DFT results

With HSE06 hybrid DFT, we obtain for delta-aluminum oxyhydroxide [Pmn2_1] a calculated band gap of 7.86 eV.